Task: estimate the r2SCAN result for tetragonal MgPd4Al3 (No. 123).
Answer: reflection dip wavelength λ_dip 450 nm and reflectance at the local minimum of the reflection spectrum 20 %

Task: estimate the r2SCAN result for orthorhombic Cu8Ge2As (No. 71).
Answer: reflection dip wavelength λ_dip 590 nm and reflectance at the local minimum of the reflection spectrum 39 %

Task: estimate the r2SCAN result for monoclinic La2Ru2Si2B (No. 12).
Answer: reflection dip wavelength λ_dip 690 nm and reflectance at the local minimum of the reflection spectrum 41 %

Q: What does r2SCAN give for hexagonal Y5Si3H (No. 193)?
A: The reflection dip wavelength λ_dip is 700 nm and the reflectance at the local minimum of the reflection spectrum is 40 %.

Task: estimate the r2SCAN result for orthorhombic Sr3Zn3Ga2 (No. 63).
Answer: reflection dip wavelength λ_dip 440 nm and reflectance at the local minimum of the reflection spectrum 48 %

Task: estimate the r2SCAN result for ZrPd5 (Cmmm).
Answer: reflection dip wavelength λ_dip 690 nm and reflectance at the local minimum of the reflection spectrum 53 %

Q: What does r2SCAN give for tetragonal Sc2NiAl (No. 123)?
A: The reflection dip wavelength λ_dip is 720 nm and the reflectance at the local minimum of the reflection spectrum is 43 %.

Task: estimate the r2SCAN result for orthorhombic Y2MgNi2 (No. 71).
Answer: reflection dip wavelength λ_dip 460 nm and reflectance at the local minimum of the reflection spectrum 49 %

Task: estimate the r2SCAN result for tetragonal V4Cr3Pt (No. 123).
Answer: reflection dip wavelength λ_dip 630 nm and reflectance at the local minimum of the reflection spectrum 54 %

Task: estimate the r2SCAN result for tetragonal Ca2ScPt3Ge4 (No. 115).
Answer: reflection dip wavelength λ_dip 720 nm and reflectance at the local minimum of the reflection spectrum 47 %

Q: What does r2SCAN give for tetragonal ordered RhIn0.5Ga0.5 (No. 123)?
A: The reflection dip wavelength λ_dip is 570 nm and the reflectance at the local minimum of the reflection spectrum is 45 %.

Task: estimate the r2SCAN result for tetragonal Ti2Ni3Zn (No. 123).
Answer: reflection dip wavelength λ_dip 630 nm and reflectance at the local minimum of the reflection spectrum 42 %